Task: estimate the r2SCAN result for a cobalt atom occupying an aluminum lattice site in NbAl₃ [I4/mmm, no. 139] (most favorable crystallographically distinct site).
Answer: QTAIM atomic charge q(Co) -0.89 e, local magnetic moment on Co 1.72 μB, trace of the relaxation volume tensor -2.0 Å³, shortest cobalt-aluminum distance 2.66 Å and shortest cobalt-niobium distance 2.90 Å

Task: estimate the r2SCAN result for cobalt diffusion by exchange with a vacancy in TiSi [Pnma, no. 62] (substituting for Ti, with an Ti vacancy partner, cell setting b < c < a).
Answer: QB(Co, TS) from Bader charge analysis -0.04 e, μ(Co) at the transition state 1.09 μB, defect relaxation volume in the saddle-point configuration -1.3 Å³ and shortest Co-Si interatomic distance at the saddle point 2.44 Å

Task: estimate the r2SCAN result for an excess Co atom in borophosphosilicate glass with B/Si = 3/14 and P/Si = 2/14 (defect charge 0, energetically preferred site of each cell, arithmetic mean over cells) (remark: the glass is a bond-switching model).
Answer: electrons lost by Co according to Bader charge analysis 1.39 e and net magnetic moment (spin) 3 μB

Task: estimate the r2SCAN result for an extra Co atom in amorphous MgSiO3 (charge +2, mean over cells' lowest sites) (remark: a learned potential made the glass).
Answer: electrons lost by Co according to Bader charge analysis 1.40 e and net magnetic moment (spin) 3 μB

Q: What does r²SCAN on r²SCAN+rVV10 geometries give for a surface Co atom (bonded to 9 Co, and to Al of the adsorbate; level with the adsorbate-free surface's top heavy atom; one of 3 alike) beside the adsorbed product of the step AlMe* → Al* + Me* (earlier: AlMe3 monomer dissociates at its bond to Me, then the fragment gives Me to the face) on bare Co(0001) (coverage 1.19 per nm²) (remark: the product may have lower forms)?
A: The Bader atomic charge q(Co) in the electronic ground state is -0.47 e, the Co Bader charge (core-hole state, incl. hole charge) is -0.45 e, the local spin magnetic moment on Co in the ground state is 1.64 μB, the Co local spin moment in the core-ionized state is 0.39 μB and the range of initial-state Co 2p3/2 core-level shifts among like atoms (max − min) is 0.05 eV.

Task: estimate the r2SCAN result for cobalt diffusion by exchange with a vacancy in OsAl [Pm-3m, no. 221] (replacing osmium, with an osmium-site vacancy as its partner).
Answer: QB(Co, TS) from Bader charge analysis -1.15 e, μ(Co) at the transition state 0 μB, defect relaxation volume in the saddle-point configuration -1.6 Å³, shortest Co-Al interatomic distance at the saddle point 2.38 Å and shortest Co-Os interatomic distance at the saddle point 2.93 Å

Q: What does r2SCAN give for an extra Co atom in amorphous As2Se3 (charge 0, mean over cells' lowest sites) (remark: a learned potential made the glass; the guest binds to a flaw of the glass in some cells)?
A: The electrons lost by Co according to Bader charge analysis is 0.60 e and the net magnetic moment (spin) is 2 μB.

Q: What does r2SCAN give for an extra Co atom in amorphous MgAl2O4 (charge +1, mean over cells' lowest sites) (remark: a learned potential made the glass)?
A: The electrons lost by Co according to Bader charge analysis is 0.71 e and the net magnetic moment (spin) is 2 μB.